Calculations on Pt3In in I4/mmm with phonons alone in r²SCAN, at 300 K yield an electron mean free path λ at 300 K (r2SCAN) of 6.9 nm.

With phonons alone in r²SCAN, at 300 K, we obtain for CeRhPN in P4/nmm an electron mean free path λ at 300 K (r2SCAN) of 4.9 nm.

With phonons alone in r²SCAN, at 300 K, we obtain for RbIr4Si3 in P4/mmm an electron mean free path λ at 300 K (r2SCAN) of 19.9 nm.

Calculations on RbYHg4 in P6/mmm with phonons alone in r²SCAN, at 300 K yield an electron mean free path λ at 300 K (r2SCAN) of 5.4 nm.

Calculations on KIr2As2 in I4/mmm with phonons alone in r²SCAN, at 300 K yield an electron mean free path λ at 300 K (r2SCAN) of 9.3 nm.

Calculations on TcRh2 in P63/mmc with phonons alone in r²SCAN, at 300 K yield an electron mean free path λ at 300 K (r2SCAN) of 4.9 nm.

With phonons alone in r²SCAN, at 300 K, we obtain for Ac4Sb3Br in Pm-3m an electron mean free path λ at 300 K (r2SCAN) of 7.2 nm.

Calculations on Na2Au in Fddd with phonons alone in r²SCAN, at 300 K yield an electron mean free path λ at 300 K (r2SCAN) of 20.4 nm.